NpPaK2Te4 (space group #10) by r2SCAN+rVV10 → Pa–Te nearest-neighbor distance 3.14 Å, Np–Te nearest-neighbor distance 3.17 Å, K–Te nearest-neighbor distance 3.47 Å
Bi4Sn3Ba2 (space group #2) by r2SCAN+rVV10 → nearest-neighbour Sn–Sn distance 2.88 Å, Sn–Bi nearest-neighbor distance 2.98 Å, Ba–Bi nearest-neighbor distance 3.63 Å
FeMnCrSi (space group #216) by DFT-r2SCAN → Cr–Fe nearest-neighbor distance 2.41 Å, Cr–Mn nearest-neighbor distance 2.41 Å, Mn–Si nearest-neighbor distance 2.41 Å
PuBaRbO4 (space group #107) by DFT-r2SCAN → Pu–O nearest-neighbor distance 2.00 Å, Ba–O nearest-neighbor distance 2.71 Å, Rb–O nearest-neighbor distance 2.72 Å
NpTl2O4 (space group #139) by DFT-r2SCAN → Np–O nearest-neighbor distance 1.89 Å, Tl–O nearest-neighbor distance 2.97 Å
RuCuF6 (space group #2) by r2SCAN+U → Ru–F nearest-neighbor distance 1.87 Å, Cu–F nearest-neighbor distance 1.92 Å
Cu2PuO10P2 (space group #12) by r2SCAN+U → P–O nearest-neighbor distance 1.51 Å, Pu–O nearest-neighbor distance 1.76 Å, Cu–O nearest-neighbor distance 1.95 Å
Cu2FeO5B (space group #14) by r2SCAN+U → B–O nearest-neighbor distance 1.37 Å, Cu–O nearest-neighbor distance 1.92 Å, Fe–O nearest-neighbor distance 2.01 Å
Pd17Ca2 (space group #166) by DFT-r2SCAN → nearest-neighbour Pd–Pd distance 2.61 Å, Ca–Pd nearest-neighbor distance 3.17 Å
ordered YGa0.75Al0.25 (space group #25) by DFT-r2SCAN → Ga–Al nearest-neighbor distance 2.59 Å, nearest-neighbour Ga–Ga distance 2.60 Å, Y–Ga nearest-neighbor distance 3.06 Å, Y–Al nearest-neighbor distance 3.09 Å
Sn6Nb6La (space group #191) by DFT-r2SCAN → nearest-neighbour Nb–Nb distance 2.91 Å, Nb–Sn nearest-neighbor distance 2.93 Å, La–Sn nearest-neighbor distance 3.22 Å
KBePaS4 (space group P21/m) by DFT-r2SCAN → Be–S nearest-neighbor distance 2.08 Å, Pa–S nearest-neighbor distance 2.60 Å, K–S nearest-neighbor distance 3.13 Å
TaScBa2Se6 (space group #166) by r2SCAN+rVV10 → Ta–Se nearest-neighbor distance 2.52 Å, Sc–Se nearest-neighbor distance 2.59 Å, Ba–Se nearest-neighbor distance 3.58 Å
Bi7SnIn12 (space group #148) by r2SCAN+rVV10 → In–Bi nearest-neighbor distance 3.09 Å, nearest-neighbour In–In distance 3.12 Å, Sn–Bi nearest-neighbor distance 3.19 Å
TiMn7Ca7SrO22 (space group #8) by r2SCAN+U → Ti–O nearest-neighbor distance 1.74 Å, Mn–O nearest-neighbor distance 1.88 Å, Ca–O nearest-neighbor distance 2.29 Å, Sr–O nearest-neighbor distance 2.50 Å
WTbBa2O6 (space group #12) by r2SCAN+U → W–O nearest-neighbor distance 1.92 Å, Tb–O nearest-neighbor distance 2.24 Å, Ba–O nearest-neighbor distance 2.83 Å
Au2MgSrSi2 (space group #164) by DFT-r2SCAN → Au–Si nearest-neighbor distance 2.51 Å, Mg–Au nearest-neighbor distance 2.86 Å, Sr–Si nearest-neighbor distance 3.30 Å
Ba3Pd4In2 (space group C2/m) by DFT-r2SCAN → Pd–In nearest-neighbor distance 2.75 Å, Ba–Pd nearest-neighbor distance 3.16 Å
VCaTlF6 (space group #74) by r2SCAN+U → V–F nearest-neighbor distance 1.91 Å, Ca–F nearest-neighbor distance 2.20 Å, Tl–F nearest-neighbor distance 2.83 Å
Zn7Ni5Sr (space group #44) by DFT-r2SCAN → Ni–Zn nearest-neighbor distance 2.45 Å, nearest-neighbour Ni–Ni distance 2.48 Å, Sr–Zn nearest-neighbor distance 2.87 Å
InZn3Ca2 (space group #8) by DFT-r2SCAN → nearest-neighbour Zn–Zn distance 2.61 Å, Zn–In nearest-neighbor distance 2.72 Å, Ca–Zn nearest-neighbor distance 3.12 Å
FrIrTeO6 (space group Imma) by DFT-r2SCAN → Ir–O nearest-neighbor distance 1.91 Å, Te–O nearest-neighbor distance 1.93 Å, Fr–O nearest-neighbor distance 3.08 Å
AmBaF5 (space group #15) by DFT-r2SCAN → Am–F nearest-neighbor distance 2.35 Å, Ba–F nearest-neighbor distance 2.70 Å
IrYSi3 (space group #107) by DFT-r2SCAN → Ir–Si nearest-neighbor distance 2.32 Å, Y–Si nearest-neighbor distance 3.06 Å